First-principles data

With DFT-PBEsol, we obtain for ZnMgSeS in P1 ((001)-plane biaxial strain: -1.2%) a volume of 21.6 Å3/atom.